r²SCAN+rVV10 predicts that an m-ZrO2 (011) slab in vacuum (P21/c, 8 cation layers) (both in-plane lattice parameters strained by -1.5%, bare faces) (remark: not checked against measurements) has an average bond length d_avg in cation layer 1 from the surface (mean of both sides of the slab) of 2.075 Å, an average bond length d_avg in cation layer 2 from the surface (mean of both sides of the slab) of 2.120 Å, an average bond length d_avg in cation layer 3 from the surface (mean of both sides of the slab) of 2.140 Å and an average bond length d_avg in cation layer 4 from the surface (mean of both sides of the slab) of 2.137 Å.

r²SCAN+rVV10 gives a free-standing TiO2(001) thin film (rutile, P42/mnm, 10 cation layers) (2×2 in-plane cell, uptake of 4 NH3 per face per 84 Å²) (remark: not checked against measurements) an average bond length d_avg in cation layer 1 from the surface (mean of both sides of the slab) of 1.869 Å, an average bond length d_avg in cation layer 2 from the surface (mean of both sides of the slab) of 1.927 Å, an average bond length d_avg in cation layer 3 from the surface (mean of both sides of the slab) of 1.932 Å, an average bond length d_avg in cation layer 4 from the surface (mean of both sides of the slab) of 1.941 Å and an average bond length d_avg in cation layer 5 from the surface (mean of both sides of the slab) of 1.941 Å.

r²SCAN+rVV10 gives a freestanding polar orthorhombic (Pmn2_1) HfO2 (110) slab with 5 cation layers (indexed to lattice parameters 3.4, 5.1 and 3.8 Å, clean slab with relaxed in-plane lattice vectors, areas of the bulk-truncated slab) (remark: not checked against measurements; the film left that phase as it relaxed, and what it became depends on the search) an average bond length d_avg in cation layer 1 from the surface (mean of both sides of the slab) of 2.153 Å, an average bond length d_avg in cation layer 2 from the surface (mean of both sides of the slab) of 2.141 Å and an average bond length d_avg in cation layer 3 from the surface (mean of both sides of the slab) of 2.136 Å.

r²SCAN+rVV10 predicts that an m-Hf0.5Zr0.5O2 (100) slab in vacuum (P21/c, 6 cation layers) (Hf and Zr ordered on alternate planes, each surface having 1 × (2 N in place of 3 O) per 27 Å²) (remark: not checked against measurements) has an average bond length d_avg in cation layer 1 from the surface (mean of both sides of the slab) of 2.048 Å, an average bond length d_avg in cation layer 2 from the surface (mean of both sides of the slab) of 2.151 Å and an average bond length d_avg in cation layer 3 from the surface (mean of both sides of the slab) of 2.135 Å.